Simulation summary

Q: What does PBEsol, harmonic give for monoclinic LiSc(CN2)2 [#10]?
A: The PBEsol frequency of the lowest zone-center optical mode (imaginary given as negative) is 144 cm^-1, the PBEsol maximum zone-center phonon frequency without the nonanalytic term is 2061 cm^-1, the minimum phonon wavenumber over wave vectors that double the unit cell (DFT-PBEsol, negative when imaginary) is 56 cm^-1, the most negative imaginary-mode wavenumber calculated with the PBEsol functional (0 if none) is 0 cm^-1, the ω_max (PBEsol phonons) is 2229 cm^-1 and the centroid of the PBEsol phonon density of states is 558 cm^-1.

Q: What does PBEsol, harmonic give for cubic IrSnAs [#216] (element: Sn)?
A: The PBEsol frequency of the lowest zone-center optical mode (imaginary given as negative) is 138 cm^-1, the PBEsol maximum zone-center phonon frequency without the nonanalytic term is 175 cm^-1, the minimum phonon wavenumber over wave vectors that double the unit cell (DFT-PBEsol, negative when imaginary) is 52 cm^-1, the most negative imaginary-mode wavenumber calculated with the PBEsol functional (0 if none) is 0 cm^-1, the ω_max (PBEsol phonons) is 200 cm^-1 and the centroid of the PBEsol phonon density of states is 130 cm^-1.

Q: What does PBEsol, harmonic give for orthorhombic TbTl9 [#65]?
A: The PBEsol frequency of the lowest zone-center optical mode (imaginary given as negative) is 22 cm^-1, the PBEsol maximum zone-center phonon frequency without the nonanalytic term is 96 cm^-1, the minimum phonon wavenumber over wave vectors that double the unit cell (DFT-PBEsol, negative when imaginary) is 11 cm^-1, the most negative imaginary-mode wavenumber calculated with the PBEsol functional (0 if none) is 0 cm^-1, the ω_max (PBEsol phonons) is 100 cm^-1 and the centroid of the PBEsol phonon density of states is 55 cm^-1.

Task: estimate the PBEsol, harmonic result for CaTh3As4 [Pm-3m] (element: Th).
Answer: PBEsol frequency of the lowest zone-center optical mode (imaginary given as negative) 66 cm^-1, PBEsol maximum zone-center phonon frequency without the nonanalytic term 208 cm^-1, minimum phonon wavenumber over wave vectors that double the unit cell (DFT-PBEsol, negative when imaginary) 43 cm^-1, most negative imaginary-mode wavenumber calculated with the PBEsol functional (0 if none) 0 cm^-1, ω_max (PBEsol phonons) 209 cm^-1 and centroid of the PBEsol phonon density of states 137 cm^-1

Q: What does PBEsol, harmonic give for orthorhombic ThRuSi2 [#63]?
A: The PBEsol frequency of the lowest zone-center optical mode (imaginary given as negative) is -10 cm^-1, the PBEsol maximum zone-center phonon frequency without the nonanalytic term is 386 cm^-1, the minimum phonon wavenumber over wave vectors that double the unit cell (DFT-PBEsol, negative when imaginary) is -48 cm^-1, the most negative imaginary-mode wavenumber calculated with the PBEsol functional (0 if none) is -48 cm^-1 and the ω_max (PBEsol phonons) is 399 cm^-1.

Q: What does PBEsol, harmonic give for B2 YZn [Pm-3m]?
A: The PBEsol frequency of the lowest zone-center optical mode (imaginary given as negative) is 148 cm^-1, the PBEsol maximum zone-center phonon frequency without the nonanalytic term is 148 cm^-1, the minimum phonon wavenumber over wave vectors that double the unit cell (DFT-PBEsol, negative when imaginary) is 42 cm^-1, the most negative imaginary-mode wavenumber calculated with the PBEsol functional (0 if none) is 0 cm^-1, the ω_max (PBEsol phonons) is 174 cm^-1 and the centroid of the PBEsol phonon density of states is 113 cm^-1.

Q: What does PBEsol, harmonic give for hexagonal ThNi3Zn2 [#191] (element: Zn)?
A: The PBEsol frequency of the lowest zone-center optical mode (imaginary given as negative) is -52 cm^-1, the PBEsol maximum zone-center phonon frequency without the nonanalytic term is 303 cm^-1, the minimum phonon wavenumber over wave vectors that double the unit cell (DFT-PBEsol, negative when imaginary) is -30 cm^-1, the most negative imaginary-mode wavenumber calculated with the PBEsol functional (0 if none) is -52 cm^-1 and the ω_max (PBEsol phonons) is 316 cm^-1.

Task: estimate the PBEsol, harmonic result for tetragonal Na2BaAg2Se3 [#115] (element: Ba).
Answer: PBEsol frequency of the lowest zone-center optical mode (imaginary given as negative) 37 cm^-1, PBEsol maximum zone-center phonon frequency without the nonanalytic term 243 cm^-1, minimum phonon wavenumber over wave vectors that double the unit cell (DFT-PBEsol, negative when imaginary) 9 cm^-1, most negative imaginary-mode wavenumber calculated with the PBEsol functional (0 if none) 0 cm^-1, ω_max (PBEsol phonons) 251 cm^-1 and centroid of the PBEsol phonon density of states 118 cm^-1

Q: What does PBEsol, harmonic give for tetragonal BaAg2As2 [#139] (element: Ag)?
A: The PBEsol frequency of the lowest zone-center optical mode (imaginary given as negative) is -21 cm^-1, the PBEsol maximum zone-center phonon frequency without the nonanalytic term is 174 cm^-1, the minimum phonon wavenumber over wave vectors that double the unit cell (DFT-PBEsol, negative when imaginary) is -26 cm^-1, the most negative imaginary-mode wavenumber calculated with the PBEsol functional (0 if none) is -26 cm^-1 and the ω_max (PBEsol phonons) is 174 cm^-1.

Q: What does PBEsol, harmonic give for orthorhombic NaLiNiH4 [#47]?
A: The PBEsol frequency of the lowest zone-center optical mode (imaginary given as negative) is 132 cm^-1, the PBEsol maximum zone-center phonon frequency without the nonanalytic term is 1857 cm^-1, the minimum phonon wavenumber over wave vectors that double the unit cell (DFT-PBEsol, negative when imaginary) is 41 cm^-1, the most negative imaginary-mode wavenumber calculated with the PBEsol functional (0 if none) is 0 cm^-1, the ω_max (PBEsol phonons) is 1882 cm^-1 and the centroid of the PBEsol phonon density of states is 695 cm^-1.

Q: What does PBEsol, harmonic give for orthorhombic ZnBeSi2O6 [#21]?
A: The PBEsol frequency of the lowest zone-center optical mode (imaginary given as negative) is -28 cm^-1, the PBEsol maximum zone-center phonon frequency without the nonanalytic term is 1140 cm^-1, the minimum phonon wavenumber over wave vectors that double the unit cell (DFT-PBEsol, negative when imaginary) is -38 cm^-1, the most negative imaginary-mode wavenumber calculated with the PBEsol functional (0 if none) is -38 cm^-1 and the ω_max (PBEsol phonons) is 1202 cm^-1.

Task: estimate the PBEsol, harmonic result for B2 NiGa [Pm-3m].
Answer: PBEsol frequency of the lowest zone-center optical mode (imaginary given as negative) 213 cm^-1, PBEsol maximum zone-center phonon frequency without the nonanalytic term 213 cm^-1, minimum phonon wavenumber over wave vectors that double the unit cell (DFT-PBEsol, negative when imaginary) 76 cm^-1, most negative imaginary-mode wavenumber calculated with the PBEsol functional (0 if none) 0 cm^-1, ω_max (PBEsol phonons) 249 cm^-1 and centroid of the PBEsol phonon density of states 156 cm^-1